At the r2SCAN level, intermetallic Nb₅Ru (space group P4/mmm) shows a min. optical phonon freq. at Γ (imag. as negative) of 78.88 cm^-1.
According to PBEsol, MoSiGe (space group P3212) (at 9 GPa) has a min. optical phonon freq. at Γ (imag. as negative) of 155.0 cm^-1.
According to PET-OMat-S (machine-learned potential), barium copper aluminum silicide (BaCuAlSi₂) (space group I-4m2) has a min. optical phonon freq. at Γ (imag. as negative) of 47.73 cm^-1.
According to HSE06, barium copper silicide (Ba₂CuSi) (space group R3m) has a min. optical phonon freq. at Γ (imag. as negative) of 61.72 cm^-1.